DFT results

At the DFT-r2SCAN level, Pd7Cu4Ag [C2/m, no. 12] shows a Pd 4d partial density of states at the Fermi level per eV per Pd atom of 0.92, a Cu 3d partial density of states at the Fermi level per eV per Cu atom of 0.23 and an Ag 4d partial density of states at the Fermi level per eV per Ag atom of 0.086.
At the DFT-r2SCAN level, Ni5GeB2 [I4/mcm, no. 140] shows a Ni 3d partial density of states at the Fermi level per eV per Ni atom of 0.53, a Ge 4s partial density of states at the Fermi level per eV per Ge atom of 0.047, a Ge 4p partial density of states at the Fermi level per eV per Ge atom of 0.33 and a B 2p partial density of states at the Fermi level per eV per B atom of 0.25.